DFT results

compound; system; method; remark; result
O vacancy with added NH near the interface of SiO2 on Si(001) (model 2); 0.2 Å deep in a-SiO2, measured from interface 1; HISS; "one site in one model; one charge is only metastable; the passivant doesn't stay bonded at the defect; the same calculation in HSE06 missed its lab check"; "trap energy ET − EV for the 0/-1 transition, referenced to the Si valence band 3.31 eV; trap energy ET − EV for the 0/-2 transition, referenced to the Si valence band 2.42 eV; trap energy ET − EV for the -1/-2 transition, referenced to the Si valence band 1.53 eV"
phosphorus on the silicon site near the Si4O5N2/silicon(001) interface; distance from interface 1 into the Si: 1.0 Å; HISS; "one site in one model; one charge is only metastable; the same calculation in HSE06 missed its lab check"; "trap energy ET − EV for the +1/0 transition, referenced to the Si valence band 1.48 eV; trap energy ET − EV for the +1/-1 transition, referenced to the Si valence band 1.44 eV"
C on Si's site with added H near the interface of HfO2 on Si(001); 3.2 Å into the Si from interface 1, the upper (001) face of Si against HfO2; HISS; "one site in one model; a metastable level in HSE06; the same calculation in HSE06 missed its lab check"; trap energy ET − EV for the 0/-1 transition, referenced to the Si valence band 0.97 eV
O vacancy near the interface of HfO2/SiO2 on Si(001) (model 2); d = 1.6 Å into a-SiO2 from the second SiO2–HfO2 interface (#3), site coordinated by 1 Hf and 2 Si; DFT (r2SCAN); "one site in one model; one charge is only metastable; the defect moves or rebonds away from this site; not converged with the cell's size; the same calculation in HSE06 missed its lab check"; "trap energy ET − EV for the +2/+1 transition, referenced to the Si valence band 0.85 eV; trap energy ET − EV for the +2/0 transition, referenced to the Si valence band -0.56 eV"